DFT results

[r2SCAN] Zn13InAsS13 (14-50) [R3, rhombohedral]: E_surf = 0.56 J/m²
[r2SCAN] NaIn7As6Te2 (001) [P-4m2, tetragonal] (remark: may be polar): E_surf = 0.69 J/m²
[r2SCAN] La-Mg-Ru compound LaMg2Ru [Cmcm, orthorhombic], (010) surface: E_surf = 1.01 J/m²
[r2SCAN+rVV10] Ba2InAs2F (211) [I-42d, tetragonal]: E_surf = 0.63 J/m²
[r2SCAN+rVV10] lanthanum monoarsenide (111) [Pm-3m, cubic] (remark: perhaps lowered by a distortion): E_surf = 0.82 J/m²
[r2SCAN] TlLa16Ir15O48 [P-1], (01-1) surface: E_surf = 1.45 J/m²
[r2SCAN+rVV10] Nb8Sn3C6 (niobium tin carbide) [P-6m2, hexagonal], (0001) surface: E_surf = 0.44 J/m²
[r2SCAN] SiAs2O5 [Pbcm], (001) surface: E_surf = 0.06 J/m²
[r2SCAN] Mg23Sb2Se15S8 (1-10) [P1, triclinic]: E_surf = 0.49 J/m²
[r2SCAN+rVV10] ordered In0.75Ga0.25N (100) [Pmn21, orthorhombic]: E_surf = 1.79 J/m²
[r2SCAN] NaLa(O2)2 (001) [I41/amd, tetragonal]: E_surf = 0.31 J/m²
[r2SCAN] Th7N8 (thorium nitride) [Fm-3m, cubic], (100) surface: E_surf = 0.99 J/m²